First-principles data

## SrCuInS3 in Cmcm
PBEsol results
volume: 20.2 Å³ per atom

## AlAu3Sr2Ge4 in P-4m2, tetragonal, +1.6% strain along [001], no Poisson relaxation
r2SCAN results
calculated band gap: 0.00 eV

## HfSiC2 in R3m, +0.75% uniaxial strain along [0001]
r2SCAN results
lattice constant a: 3.295 Å
lattice constant c: 67.00 Å
density: 7.293 g/cm³
mean distance to the nearest neighbour: 1.986 Å
shortest distance from Si to its first shell of neighbours: 1.885 Å
longest distance from Si to its first shell of neighbours: 1.997 Å

## Co2YAs2 in I4/mmm, tetragonal
r2SCAN results
longitudinal speed of sound in a polycrystal: 5.476 km/s
transverse speed of sound in a polycrystal: 3.089 km/s
elastic Debye temperature: 408.6 K

## BeMnSe2 in P-4m2, tetragonal, magnetic ordering: 120° spiral
PBEsol results
mean distance to the nearest neighbour: 2.317 Å

## CuCo3Nb2 in R-3m, rhombohedral, ε_biax = +1% in the (10-10) plane
r2SCAN results
lattice constant c: 11.57 Å
density: 9.195 g/cm³
mean distance to the nearest neighbour: 2.503 Å
shortest distance from Nb to its first shell of neighbours: 2.762 Å
longest distance from Nb to its first shell of neighbours: 2.936 Å
strain normal to the (10-10) plane: -0.733 %

## CdK2SiTe4 in I-42m, tetragonal, biaxially strained by +3% in the (110) plane, cell otherwise fixed
PBEsol results
energy relative to the unstrained cell: 8.513 meV/atom
mean in-plane stress, positive in tension: 1.327 GPa

## Ga5P2AsSb2 in I-4m2, tetragonal, ε_biax = -3% in the (001) plane
r2SCAN results
lattice constant a: 3.956 Å
lattice constant c: 29.55 Å
density: 5.235 g/cm³
mean distance to the nearest neighbour: 2.446 Å
shortest distance from Sb to its first shell of neighbours: 2.569 Å
longest distance from Sb to its first shell of neighbours: 2.578 Å

## Cr2Te2BrI in Pmm2, orthorhombic, ferromagnetic (010) planes stacked antiferromagnetically
HSE03 results
largest spin moment on one atom: 3.411 μB

## Zr2CoNi in Amm2, -2% uniaxial strain along [001]
r2SCAN results
longest distance from Zr to its first shell of neighbours: 2.739 Å
mean transverse strain: 0.907 %

## MnTbSb2 in P4/nmm, tetragonal
HSE06 results
net moment: 1.63 μB per atom

## Ti3Ge in Pm-3n
mBEEF results
energy of formation: -0.42 eV per atom

## MgMnRh2 in Fm-3m
r2SCAN results
remark: not the ground state
elastic Debye temperature: 394.8 K

## La3MgO in Pm-3m, cubic, uniaxial strain ∥ [001]: -1%
OFR2 results
density of states within about 0.2 eV of the Fermi level: 0.782 states/eV per atom

## Sc2SbBi in R-3m, rhombohedral
SOGGA results
density of states within about 0.2 eV of the Fermi level: 0.202 states/eV per atom
mean Fermi velocity: 6.773 10⁵ m/s

## hafnium mononitride (HfN) in P-62m, hexagonal, ε_biax = -3% in the (0001) plane
MS2 results
remark: doubtful: the average over energy may be far from the value at the Fermi level itself, and can even change the other way
density of states within about 0.2 eV of the Fermi level: 0.481 states/eV per atom

## Zr3Ru3Si2Ge in P-6
HSE06 results
calculated band gap: 0.00 eV

## In3Au3Ni3Pd in P3m1, trigonal
revTPSS results
remark: doubtful: it includes the strain energy of another functional's geometry
energy of formation: -0.10 eV per atom

## Zn4CuRh in C2/m, monoclinic
r2SCAN results
density: 8.966 g/cm³
mean distance to the nearest neighbour: 2.616 Å
lattice constant a: 8.532 Å
lattice constant b: 3.668 Å
lattice constant c: 5.370 Å
β of the conventional cell: 109.4 °

## VMn3Ag3S8 in R-3m, rhombohedral, cell parameters taken from Ag3Mn3VSe8
r2SCAN results
net moment: 0.87 μB per atom

## xenon (Xe) in P63/mmc, hexagonal, external pressure of 6 GPa
HSE06+D3 results
volume: 39.5 Å³ per atom

## body-centered cubic silver(I) phosphate, ε_biax = +2.25% in the (001) plane
PBE0 results
calculated band gap: 2.48 eV

## delafossite copper indium oxide in R-3m, rhombohedral, uniaxial strain ∥ [1-100]: -1%
HSE06 results
calculated smallest direct gap: 2.640 eV

## CoRuW2 in P4/mmm, tetragonal
PET-OMat-S (machine-learned potential) results
energy of formation: 0.05 eV per atom